GGA-PBEsol predicts that a (100)-oriented surface of delta′-Ti2N (4.1 Å film) has an average DOS within approximately ±0.2 eV of the Fermi level of 0.574 states/eV per atom.
GGA-PBE predicts that a (11-20)-oriented surface of Al2Tl2AuCo (R-3m) (8.4 Å film) has an average DOS within approximately ±0.2 eV of the Fermi level of 0.631 states/eV per atom.